DFT results

Task: estimate the DFT (r2SCAN) result for the lanthanum nickel copper silicide La₃Ni₂Cu₂Si₄ (Immm, orthorhombic).
Answer: resistivity times mean free path along worst axis 29.5 ×10⁻¹⁶ Ω m²